compound	symmetry	theory	result
Ca2ScAlS5	Cmc21, orthorhombic	DFT-r2SCAN	ratio of bulk modulus to shear modulus 1.70; longitudinal sound velocity 5.77 km/s; v<sub>t</sub> 3.31 km/s; Debye sound velocity v<sub>D</sub> 3.68 km/s; characteristic Debye temperature Θ 396 K; minimal lattice thermal conductivity (k<sub>min</sub>) 0.90 W m-1 K-1
intermetallic ScTiAl<sub>2</sub>	P4/mmm, No. 123	DFT-r2SCAN	ρλ along the worst axis 33.9 ×10⁻¹⁶ Ω m²